Calculated properties

DFT-HSE06 gives RbAu2PSe4 in I222 (+2.25% biaxial strain in the (001) plane, other dimensions held) (remark: doubtful: two programs disagree under PBEsol) a longest distance from Se to its first shell of neighbours of 2.448 Å.